{"compound": "La11Mg9Ni4", "space_group": "Cmmm", "method": "DFT (r2SCAN)", "DOS(E_F) [per eV per atom]": 0.85}
{"compound": "BaAu6Al2Sn2", "space_group": "P-1", "method": "DFT (r2SCAN)", "DOS(E_F) [per eV per atom]": 0.33}
{"compound": "Y2NiN2", "space_group": "I4/mmm", "method": "DFT (r2SCAN)", "DOS(E_F) [per eV per atom]": 0.13}
{"compound": "YCoRuB2", "space_group": "I-4m2", "method": "DFT (r2SCAN)", "DOS(E_F) [per eV per atom]": 0.20}
{"compound": "SrMgAg4", "space_group": "F-43m", "method": "DFT (r2SCAN)", "DOS(E_F) [per eV per atom]": 0.57}
{"compound": "Mg5Zn3", "space_group": "I4/mmm", "method": "DFT (r2SCAN)", "DOS(E_F) [per eV per atom]": 0.31}
{"compound": "Mg2Ir2In", "space_group": "P4/mbm", "method": "DFT (r2SCAN)", "DOS(E_F) [per eV per atom]": 0.18}
{"compound": "YbHgSn", "space_group": "P63mc", "method": "DFT (r2SCAN)", "DOS(E_F) [per eV per atom]": 0.23}
{"compound": "La2Cu7In3", "space_group": "P2/m", "method": "DFT (r2SCAN)", "DOS(E_F) [per eV per atom]": 0.48}
{"compound": "Mg5In12Sn2", "space_group": "C2/m", "method": "DFT (r2SCAN)", "DOS(E_F) [per eV per atom]": 0.40}
{"compound": "Ba2CuO2Se", "space_group": "P4/mmm", "method": "DFT (r2SCAN)", "DOS(E_F) [per eV per atom]": 0.14}
{"compound": "B1 YbAs", "method": "DFT (r2SCAN)", "DOS(E_F) [per eV per atom]": 2.26}